First-principles data

At the r2SCAN with HSE06 band edges level, Be on Sc's site in ScAl7N8 in Cm (an ordered alloy) (remark: a further charge may be stable; this method missed its lab check) shows a highest stable charge of 0.00 e and a lowest stable charge of -1 e.